Simulation summary

The reaction SiH3(g) + H* → SiH4(g) (abstraction by a radical) at a surface C atom on H-covered C(110) diamond (1.07 nm² cell) was studied in r2SCAN+rVV10 (remark: not checked against measurements), where its E_ads before reaction (negative = bound) equals -0.23 eV, its E(separated products) − E(separated reactants) equals 0.19 eV, its energy of the adsorbed products relative to the separated reactants, before desorption equals -0.06 eV and its desorption energy of the gaseous product equals 0.25 eV.

An O atom (bonded to 2 In and 2 Zn; 3.58 Å from the defect) at interstitial H (charge -1; as a hydroxyl; nearest metals Zn at 2.6 Å, Zn at 2.6 Å, Zn at 2.6 Å, Ga at 2.6 Å and Zn at 2.8 Å) in amorphous In-Ga-Zn oxide (In:Ga:Zn = 1:3:6) was studied in r²SCAN (remark: not checked against measurements; a learned potential made the glass; it may ionize in a larger cell; metals trap two of the electrons, and in HSE06 such forms are almost never as stable as charge +1; includes a lasting rearrangement of the glass; without the cell's charged background, about 0.2 eV higher per unit of positive charge; with the core hole its sign may differ), where its O 1s BE shift (initial state only) vs. mean O BE of the defect-free film equals 0.14 eV and its initial-state ΔBE(O 1s) vs. the same atom without the defect equals -0.07 eV.

Within r2SCAN+rVV10, a single Mg adatom on Os(0001) (remark: this method missed its lab check on metal adatoms) is found to have an adsorption energy relative to the free atom (negative = bound) of -2.869 eV.

(B, Gd) co-doped layered hexagonal AlN with 12.5% B and 12.5% Gd on the cation sites, layers held flat (stress-free, one quasi-random Al36B6Gd6N48 cell) was studied in HSE06 on r2SCAN+rVV10 geometries (remark: not checked against measurements), where its energy difference from the wurtzite phase, E − E_wurtzite equals 290.2 meV per formula unit.

Within r2SCAN ΔSCF on r2SCAN+rVV10 geometries, an N atom (bonded to 2 H and C, and to Hf of the surface; donating an H bond to O) of intact adsorbed tBuNH2 on OH-terminated m-HfO2(-111) (terminal OH: 2.3 nm⁻², bridging OH: 2.3 nm⁻²) (coverage 0.76 per nm²) (remark: its lab check passed, but had no case like this) is found to have a BE(N 1s) relative to E_vac of the surface prior to adsorption (single-line experimental calibration) of 404.17 eV.

Within optB86b-vdW on r2SCAN geometries, K migration by the vacancy mechanism in NbSi2 (P6222) (on Si's site, paired with a vacancy of Si) (remark: the same calculation in r2SCAN missed its lab check) is found to have a Q at fixed vacancy concentration of 0.29 eV.

Within transition-state theory on rev-vdW-DF2//r2SCAN+rVV10, the etch step CF3I(g) → CF3 (on 1 Al and 1 O) + I (on 2 Al) (CF3I breaking its C-I bond) on pristine (1-102) facet of α-Al2O3 (1.22 nm² cell) (remark: not checked against measurements) is found to have a base-10 logarithm of the reaction rate in s⁻¹ per unoccupied site, starting from the gaseous reactant at 1 Torr and 25 °C of -16.3, a base-10 logarithm of the reaction rate in s⁻¹ per unoccupied site, starting from the gaseous reactant at 1 Torr and 250 °C of -8.9, a base-10 logarithm of the reaction rate in s⁻¹ per unoccupied site, starting from the gaseous reactant at 1 Torr and 600 °C of -4.7, a log10 of the rate constant in s⁻¹ for reaction from the adsorbed state at 25 °C of -14.2, a log10 of the rate constant in s⁻¹ for reaction from the adsorbed state at 250 °C of -2.7 and a log10 of the rate constant in s⁻¹ for reaction from the adsorbed state at 600 °C of 3.5.

Within transition-state theory on rev-vdW-DF2//r2SCAN+rVV10, the reaction OH* + N2H4 → NHNH2* + H2O (surface group's replacement) on hydroxylated rutile SnO2(110) with 4.7 on-top OH and 4.7 bridging OH per square nanometre (1.29 nm² cell) (remark: not checked against measurements; a spin crossing wasn't calculated; charge probably enters the slab's conduction band, so it's sensitive to the k-mesh and method; sensitive to the slab's thickness) is found to have a log₁₀ of the rate of crossing the barrier from the gas, per free site, in s⁻¹, at p = 1 Torr and T = 100 °C of 1.2, a log₁₀ of the rate of crossing the barrier from the gas, per free site, in s⁻¹, at p = 1 Torr and T = 200 °C of 1.4, a log₁₀ of the rate of crossing the barrier from the gas, per free site, in s⁻¹, at p = 1 Torr and T = 300 °C of 1.6, a log₁₀ of the rate of crossing the barrier from the gas, per free site, in s⁻¹, at p = 1 Torr and T = 400 °C of 1.7, a log10 of the rate constant in s⁻¹ from the adsorbed state at 100 °C of 4.3 and a log10 of the rate constant in s⁻¹ from the adsorbed state at 200 °C of 6.2.

the NbO(OH)2-NHNbO(OH)2 + H2O reaction (aq, Nb–N cleavage, cluster model of oxidized Nb nitride surface) (3 further explicit waters, in pure water, hydrolysis) was studied in LC-ωPBE-D3(BJ)/SMD//B3LYP-D4 (remark: this method missed its lab check; the metal has fewer neighbors than in many solids, so may react far more easily than its film; the metal may hold too few waters; ωB97M-V's barriers on metals are below measured ones; forms with a further bridge, which can be much lower, were left out), where its largest free energy barrier at 25 °C measured from the reactants or any preceding minimum equals 31.2 kJ mol⁻¹ and its common logarithm of the transition-state theory (TST) rate per bond per second in pure water at 25 °C equals 7.3.

Within HSE06 on r2SCAN geometries, an O atom (bonded to 2 Ga and 2 Zn; 3.02 Å from the defect) at interstitial H (charge -1; as a hydroxyl; nearest metals Zn at 2.4 Å, Ga at 2.5 Å, In at 2.6 Å, Zn at 2.7 Å and Zn at 2.7 Å) in In-Ga-Zn oxide (amorphous, 1:4:1 metal atomic ratio) (remark: such values missed their lab check; a learned potential made the glass; it may ionize in a larger cell; metals trap two of the electrons, and in HSE06 such forms are almost never as stable as charge +1) is found to have a ¹⁷O C_Q of 4.34 MHz.

Within B3LYP-D4/C-PCM, the intermediate in the aqueous oxidation of the Si-Si bond of SiH2(OH)-SiH3 (a cluster model of silicon) by H2O2 with HF (3 further explicit waters, etchant at 1 mol/L, its parts already together, multistep oxidation; at this point: adduct) is found to have a Si–Si(leaving group) distance of 2.350 Å.

the reaction Ru(Me-amd)2(CO)2* + H* → Ru(Me-amd)(CO)2* + HMe-amd* on Ru(0001) precovered with 10.1 H per nm² (1.59 nm² cell, HMe-amd: N,N'-dimethylacetamidine, Me-amd: N,N'-dimethylacetamidinate) was studied in rev-vdW-DF2 (remark: the search may have missed a lower arrangement of the layer; the barrier may be too low, as DFT didn't follow the whole path), where its r(Ru···N) of the scissile bond in the transition structure equals 3.50 Å, its r(N···H) of the newly forming bond in the transition structure equals 1.41 Å, its imaginary frequency of the transition state (magnitude, rigid slab) equals 988 cm^-1, its Bader charge on the adsorbate in the transition state (net) equals -0.67 e and its zero-point energy correction to the forward activation energy equals -0.12 eV.